Computed values

Q: What does DFT (r2SCAN) give for anti-ThCr2Si2-type La2BiO2?
A: The bulk modulus K is 64 GPa.